Computed values

Calculations on ScAl$_{3}$N$_{4}$(010) [wurtzite (11-20)] with a HfIr$_{3}$(110) overlayer with r²SCAN+rVV10 with HSE06 band edges (remark: this method failed a lab check: a barrier's change between two metals on one substrate) yield an electron barrier height of 2.52 eV and a hole barrier height of 2.52 eV.

With r²SCAN+rVV10 with HSE06 band edges, we obtain for I4/mcm W5Si3(110) on Ibam Ba2ZnBi2(010) (remark: this method failed a lab check: a barrier's change between two metals on one substrate) an electron barrier height of 0.102 eV and a hole barrier height of -0.0698 eV.

Calculations on Fm-3m Au(100) on I-4 BAsO4(100) with r²SCAN+rVV10 with HSE06 band edges (remark: this method failed a lab check: a barrier's change between two metals on one substrate) yield an electron barrier height of 0.474 eV and a hole barrier height of 6.27 eV.

With r²SCAN with HSE06 band edges, we obtain for an Os/AlSb(110) Schottky contact (remark: this method failed a lab check: a barrier's change between two contacts on one III–V crystal; this method failed a lab check: a barrier's change between two nitrides or other such compounds on Si or Ge) an electron barrier height of 0.641 eV and a hole barrier height of 0.930 eV.

Calculations on Fm-3m Ag(111) on Pnma SrH2(001) with r²SCAN+rVV10 with HSE06 band edges (remark: this method failed a lab check: a barrier's change between two metals on one substrate) yield an electron barrier height of 1.29 eV and a hole barrier height of 2.92 eV.

Calculations on BaCu$_{2}$O$_{2}$(001) with a ZrB$_{2}$(11$\bar{2}$0) overlayer, lattice match 2 with r²SCAN+rVV10 with HSE06 band edges (remark: this method failed a lab check: a barrier's change between two metals on one substrate) yield an electron barrier height of 1.34 eV and a hole barrier height of 1.24 eV.

With r²SCAN+rVV10 with HSE06 band edges, we obtain for LaInO$_{3}$(100) with a WSi$_{2}$(001) overlayer (remark: this method failed a lab check: a barrier's change between two metals on one substrate) an electron barrier height of 0.861 eV and a hole barrier height of 3.49 eV.

With r²SCAN+rVV10 with HSE06 band edges, we obtain for an AuAl$_{2}$(111) contact to 1L-MoS$_{2}$ (remark: this method failed a lab check: a barrier's change between two contacts, against spectra) an electron barrier height of 0.493 eV and a hole barrier height of 1.58 eV.

With r²SCAN+rVV10 with HSE06 band edges, we obtain for GaAs(100) with a Co$_{2}$MnGa(100) overlayer, lattice match 2 (remark: this method failed a lab check: a barrier's change between two metals on one substrate) an electron barrier height of 0.966 eV and a hole barrier height of 0.340 eV.

With r²SCAN+rVV10 with HSE06 band edges, we obtain for SnO$_{2}$(110) with a Nb(100) overlayer, lattice match 2 (remark: this method failed a lab check: a barrier's change between two metals on one substrate) an electron barrier height of -0.360 eV and a hole barrier height of 3.21 eV.

Calculations on K$_{2}$Te(111) with a PrH$_{2}$(111) overlayer with r²SCAN+rVV10 with HSE06 band edges (remark: this method failed a lab check: a barrier's change between two metals on one substrate; 4f levels left out) yield an electron barrier height of 0.0816 eV and a hole barrier height of 2.70 eV.

With r²SCAN+rVV10 with HSE06 band edges, we obtain for Cu$_{2}$S(101) with a TbAs(100) overlayer (remark: this method failed a lab check: a barrier's change between two metals on one substrate; 4f levels left out) an electron barrier height of 0.323 eV and a hole barrier height of 0.994 eV.

With r²SCAN+rVV10 with HSE06 band edges, we obtain for ZrGeO$_{4}$(001) with a ScSi(001) overlayer (remark: this method failed a lab check: a barrier's change between two metals on one substrate) an electron barrier height of 1.77 eV and a hole barrier height of 4.05 eV.

Calculations on a 1T-TaS$_{2}$ contact to 1L-InSe with r²SCAN+rVV10 with HSE06 band edges (remark: this method failed a lab check: a barrier's change between two contacts, against spectra) yield an electron barrier height of 1.05 eV and a hole barrier height of 1.36 eV.

Calculations on monoclinic HfZrO$_{4}$(10$\bar{2}$) [ferroelectric hafnia (210)] with a MoC(11$\bar{2}$0) overlayer with r²SCAN+rVV10 with HSE06 band edges (remark: this method failed a lab check: a barrier's change between two metals on one substrate) yield an electron barrier height of 1.80 eV and a hole barrier height of 3.92 eV.

Calculations on La$_{2}$Si$_{2}$O$_{7}$(001) with a LuMg(111) overlayer, lattice match 2 with r²SCAN+rVV10 with HSE06 band edges (remark: this method failed a lab check: a barrier's change between two metals on one substrate) yield an electron barrier height of 1.48 eV and a hole barrier height of 5.47 eV.

With r²SCAN+rVV10 with HSE06 band edges, we obtain for LaCuOS(001) with a TiC(100) overlayer (remark: this method failed a lab check: a barrier's change between two metals on one substrate) an electron barrier height of 2.20 eV and a hole barrier height of 0.661 eV.

With r²SCAN+rVV10 with HSE06 band edges, we obtain for Ge(100) with a CoSi$_{2}$(110) overlayer (remark: this method failed a lab check: a barrier's change between two metals on one substrate) an electron barrier height of 0.671 eV and a hole barrier height of 5.91e-05 eV.

With r²SCAN+rVV10 with HSE06 band edges, we obtain for Ag(111) deposited on Ga$_{2}$O$_{3}$(010) (β-gallia structure) an electron barrier height of 1.49 eV.

With r²SCAN with HSE06 band edges, we obtain for an Y$_{3}$Si$_{5}$/ZnSe(110) Schottky contact (remark: this method failed a lab check: a barrier's change between two contacts on one III–V crystal; this method failed a lab check: a barrier's change between two nitrides or other such compounds on Si or Ge) an electron barrier height of 0.815 eV and a hole barrier height of 1.48 eV.

With r²SCAN+rVV10 with HSE06 band edges, we obtain for SiO$_{2}$(001) (P4$_{1}$2$_{1}$2) with a RuO$_{2}$(110) overlayer (remark: this method failed a lab check: a barrier's change between two metals on one substrate) an electron barrier height of 4.70 eV and a hole barrier height of 2.85 eV.

With r²SCAN+rVV10 with HSE06 band edges, we obtain for Ni(100) (Fm-3m) on top of Cu2ZnGeS4(001) (I-42m) (remark: this method failed a lab check: a barrier's change between two metals on one substrate) an electron barrier height of 1.00 eV and a hole barrier height of 0.661 eV.

Calculations on Mo(110) deposited on InTaO$_{4}$($\bar{1}$11) (wolframite structure) with r²SCAN+rVV10 with HSE06 band edges yield an electron barrier height of 1.82 eV.

With r²SCAN+rVV10 with HSE06 band edges, we obtain for CdZnTe$_{2}$(001) [zincblende (100)] with a CuSe$_{2}$(101) overlayer (remark: this method failed a lab check: a barrier's change between two metals on one substrate) an electron barrier height of 1.47 eV and a hole barrier height of 0.0632 eV.

Calculations on P63/mmc MnBi(10-10) on Fm-3m RbI(110) with r²SCAN+rVV10 with HSE06 band edges (remark: this method failed a lab check: a barrier's change between two metals on one substrate) yield an electron barrier height of 1.46 eV and a hole barrier height of 3.15 eV.

Calculations on Fm-3m YB12(100) on Fm-3m SrO(100) with r²SCAN+rVV10 with HSE06 band edges (remark: this method failed a lab check: a barrier's change between two metals on one substrate) yield an electron barrier height of 0.677 eV and a hole barrier height of 4.10 eV.

Calculations on Ge$_{2}$As$_{2}$Te$_{5}$(0001) with a hexagonal Co(0001) overlayer with r²SCAN+rVV10 with HSE06 band edges (remark: this method failed a lab check: a barrier's change between two metals on one substrate) yield an electron barrier height of 0.00533 eV and a hole barrier height of 0.446 eV.

Calculations on Re(0001) deposited on Hf-terminated SrHfO$_{3}$(101) (orthorhombic perovskite structure) with r²SCAN+rVV10 with HSE06 band edges yield an electron barrier height of 2.43 eV.

With r²SCAN+rVV10 with HSE06 band edges, we obtain for ZnSiO$_{3}$(010) with a RuAl(100) overlayer (remark: this method failed a lab check: a barrier's change between two metals on one substrate) an electron barrier height of 2.15 eV and a hole barrier height of 3.40 eV.

Calculations on I41md NbP(001) on F-43m SiGe(110) with r²SCAN+rVV10 with HSE06 band edges (remark: this method failed a lab check: a barrier's change between two metals on one substrate) yield an electron barrier height of 0.867 eV and a hole barrier height of 0.142 eV.

Calculations on a Cu(111) contact to 1L-InSe with r²SCAN+rVV10 with HSE06 band edges (remark: this method failed a lab check: a barrier's change between two contacts, against spectra) yield an electron barrier height of 0.264 eV and a hole barrier height of 2.15 eV.

With r²SCAN with HSE06 band edges, we obtain for a HfSi/Ga$_{2}$AsSb(001) Schottky contact (remark: this method failed a lab check: a barrier's change between two contacts on one III–V crystal; this method failed a lab check: a barrier's change between two nitrides or other such compounds on Si or Ge) an electron barrier height of 0.0974 eV and a hole barrier height of 0.314 eV.